{"compound": "Cr1 Cu1 Te2", "space_group": "P-4m2, #115", "system": "freestanding sheet, 3 layers thick", "method": "LDA", "magnetic moment [μB per atom]": 0.75}
{"compound": "Cr1 P1", "system": "slab cut parallel to the (001) plane, approximately 9 Å thick, with Sb on the outermost P sites", "method": "PBE", "magnetic moment [μB per atom]": 0.48}
{"compound": "Mn1 O1", "system": "slab cut parallel to the (110) plane, approximately 9 Å thick, with Fe on the outermost Mn sites", "method": "PBEsol", "magnetic moment [μB per atom]": 2.07}
{"compound": "Co2 Rh1", "space_group": "P-3m1, #164", "system": "(10-10) surface, film thickness 9.0 Å", "method": "PBE", "magnetic moment [μB per atom]": 1.38}
{"compound": "Co1 Mn2 Ni1", "space_group": "P4/mmm, #123", "method": "PW91", "magnetic moment [μB per atom]": 2.18}
{"compound": "Fe1 Mn1 O6 Sb2", "space_group": "R3, #146", "method": "PBEsol", "remark": "not the ground state", "magnetic moment [μB per atom]": 0.70}
{"compound": "hexagonal close-packed Ni", "method": "PBEsol", "magnetic moment [μB per atom]": 0.64, "observed": "Ni (fcc, Fm-3m): saturation moment per atom = 0.604 μB"}
{"compound": "Co1 Fe4", "space_group": "I4/mmm, #139", "system": "(001) surface, film thickness 21.1 Å", "method": "WC", "magnetic moment [μB per atom]": 2.34}
{"compound": "As2 Cr1 Mn1", "system": "slab cut parallel to the (010) plane, thickness t ≈ 12 Å (ordered-cell indices), Mo substitution at the outermost Cr sites", "method": "PBE", "magnetic moment [μB per atom]": 0.68}
{"compound": "Co2 Pd1 Pt1", "space_group": "Pmmm, #47", "system": "(110) surface, film thickness 8.7 Å", "method": "PBE", "magnetic moment [μB per atom]": 1.16}
{"compound": "Al2 Au2 Eu1 K1", "space_group": "Cm, #8", "system": "(010) surface, film thickness 7.3 Å", "method": "PBE", "magnetic moment [μB per atom]": 1.19}
{"compound": "Heusler Ni2MnSn", "space_group": "Fm-3m", "system": "(110) surface, 8.6 Å film", "method": "PBE", "magnetic moment [μB per atom]": 1.10}
{"compound": "Co1 Ni2 Pt2", "space_group": "Imm2, #44", "method": "r2SCAN", "magnetic moment [μB per atom]": 0.84}
{"compound": "NiFe", "system": "(101) film, about 8 Å thick, with Pt for the outermost Fe", "method": "PBEsol", "magnetic moment [μB per atom]": 1.10}
{"compound": "Cr1 Nb1 P1", "space_group": "Pnma, #62", "method": "PBE+rVV10L", "magnetic moment [μB per atom]": 0.48}
{"compound": "AlCo", "space_group": "P-6m2", "system": "(11-20) surface, 5.4 Å film", "method": "PBE", "magnetic moment [μB per atom]": 0.37}
{"compound": "MnNiAlSi", "space_group": "F-43m", "system": "(110) surface, 8.0 Å film", "method": "PBEsol", "magnetic moment [μB per atom]": 0.36}
{"compound": "ZnNiCr4Se8", "space_group": "F-43m", "method": "PBE", "remark": "doubtful", "magnetic moment [μB per atom]": 0.72}
{"compound": "Fe1 Mn1 O2", "space_group": "I41/amd, #141", "system": "(001) surface, film thickness 6.7 Å", "method": "PBE", "magnetic moment [μB per atom]": 2.14}
{"compound": "Ir2 Mo1 Nb1 Si2", "space_group": "Pmc21, #26", "method": "PBEsol", "magnetic moment [μB per atom]": 0.07}
{"compound": "O3-KCrS2", "system": "(11-20) surface, film thickness 3.6 Å", "method": "r2SCAN", "magnetic moment [μB per atom]": 0.75}
{"compound": "Mn1 Pt1 Te2", "space_group": "P-3m1, #164", "system": "(10-10) surface, film thickness 11.1 Å", "method": "PBE", "magnetic moment [μB per atom]": 1.16}
{"compound": "Cd1 Ni4 O8 Zn1", "space_group": "F-43m, #216", "method": "HSE06", "magnetic moment [μB per atom]": 0.29}
{"compound": "Co3 Ir1", "space_group": "Pm-3m, #221", "method": "r2SCAN", "magnetic moment [μB per atom]": 1.60}
{"compound": "NiAs-type CrSb", "space_group": "P63/mmc, #194", "system": "(10-10) surface, film thickness 13.7 Å", "method": "r2SCAN+rVV10", "magnetic moment [μB per atom]": 1.51}
{"compound": "Co3 Pd1", "space_group": "Imm2, #44", "system": "(100) surface, film thickness 3.9 Å", "method": "PBEsol", "magnetic moment [μB per atom]": 1.54}
{"compound": "Ce1 Pt1 Si2", "space_group": "Cmcm, #63", "system": "(001) surface, film thickness 8.5 Å", "method": "PBE", "magnetic moment [μB per atom]": 0.02}
{"compound": "Fe2PtNi", "space_group": "Pmmm", "system": "(110) surface, 8.5 Å film", "method": "optB88-vdW", "magnetic moment [μB per atom]": 1.67}
{"compound": "Cr1 N2 Ta1", "space_group": "P-6m2, #187", "method": "PBEsol", "magnetic moment [μB per atom]": 0.18}
{"compound": "Gd2O3", "space_group": "R-3c", "system": "(0001) surface, 10.1 Å film", "method": "PBEsol", "magnetic moment [μB per atom]": 2.80}
{"compound": "Mn1 Zn1", "space_group": "Pm-3m, #221", "system": "(110) surface, film thickness 8.3 Å", "method": "PBE", "magnetic moment [μB per atom]": 1.55}
{"compound": "Pd1 Ru1 Si1", "space_group": "P-62m, #189", "method": "PBE", "magnetic moment [μB per atom]": 0.12}